{"formula": "Os(0001)/Ru(0001) heterojunction (both hcp)", "case": "listed from the bottom up, strained by up to 0.6%, close-packed rows parallel", "xc": "DFT-r2SCAN", "remark": "an idealized interface", "Bader charge per area on the lower Os (positive = electron loss) [e/nm²]": -0.4, "upper ruthenium net Bader charge per unit area [e/nm²]": 0.4}